Simulation summary

crystal  symmetry  system  method  remark  electromigration wind-force coefficient K, Z*_wind × ρ, with j parallel to the jump vector (negative = force in the direction of electron flow) [uOhm cm]
Cu  Fm-3m  migration of a substitutional Ru impurity atom into a neighboring V_Cu, 2.53 Å hop along (0, 0.5, 0.5) in fractional coordinates  r2SCAN + a wind-force scattering model  this method missed its lab check; not relaxed in its magnetic state  -610
Au  Fm-3m  migration of a substitutional Ge impurity atom into a neighboring V_Au, 2.92 Å hop along (0, 0.5, 0.5) in fractional coordinates  RPBE + a wind-force scattering model  the same calculation in r2SCAN missed its lab check  -404